## PtAg₂Cu₃ (Pmmm), point defect Li(Ag), 1 in every 12 substituted
r2SCAN+D3(BJ) results
substitution energy: -0.9 eV

## L12-ordered Fe₃Pt, point defect In(Fe), 1 in every 24 substituted
hybrid DFT (HSE06) results
remark: doubtful: the cells may differ in a second way, such as a distortion that only some of them made, so their differences needn't come from the stated change
substitution energy: -1.1 eV

## ScI₃, point defect Lu(Sc) in a sheet, 1 in every 8 substituted
DFT (PBEsol) results
substitution energy: -0.3 eV

## YB₄ (P4/mbm), point defect Bi(Y), 1 in every 8 substituted
DFT (PBEsol) results
substitution energy: 5.4 eV

## NbTe2, In substituting for Nb in a sheet, 1 in 12
MACE-MPA-0 (machine-learned potential) results
substitution energy: 2.2 eV

## BaPdZn2 (Cmcm), Ag substituting for Pd, 1 in 8
DFT (r2SCAN) results
substitution energy: 1.1 eV

## Zr₂Ru₃In (P4/mmm), point defect Au(Ru) (next to 6 Ru and 8 Zr), 1 in every 12 substituted
hybrid DFT (HSE06) results
remark: doubtful
substitution energy: 0.8 eV

## stannite-type Cu₂ZnGeS₄, substitutional vanadium on the Ge site, 1 in every 4 substituted
SevenNet-l3i5 (machine-learned potential) results
substitution energy: -0.8 eV

## Y2Pd4CuGa3 (C222), Ag substituting for Pd (site 2 of 3), 1 in 12
DFT (PBEsol) results
remark: doubtful: it relaxed to a cell whose proportions differ from the given one's by over 8%
substitution energy: 1.2 eV

## YAg₈Al₄ (C2/m), point defect Pb(Ag) (12-fold site), 1 in every 16 substituted
optB88-vdW results
remark: doubtful: it includes the strain energy of another functional's geometry
substitution energy: 1.2 eV

## MgV₂O₆ (C2/m), point defect Br(O) (2-fold site), 1 in every 36 substituted
DFT (r2SCAN) results
remark: doubtful: it includes the strain energy of another functional's geometry
substitution energy: 2.4 eV

## HfTiS4, Nb substituting for Hf in a sheet, 1 in 6
PET-OMat-S (machine-learned potential) results
substitution energy: 1.9 eV

## Sr3GeO5 (I4/mcm), Si substituting for Ge, 1 in 4
DFT (PBEsol) results
substitution energy: -3.7 eV

## LaPt₄Zn (Cmmm), point defect Mg(Zn), 1 in every 6 substituted
DFT (r2SCAN) results
substitution energy: -0.3 eV

## Cs₂HfBrI₅ (I4mm), point defect Rb(Cs), 1 in every 8 substituted
r2SCAN+rVV10 results
substitution energy: 0.3 eV

## YCu₆Ga₆ (C2/m), point defect Si(Ga) (site 3 of 3), 1 in every 12 substituted
PET-OMat-S (machine-learned potential) results
substitution energy: 0.2 eV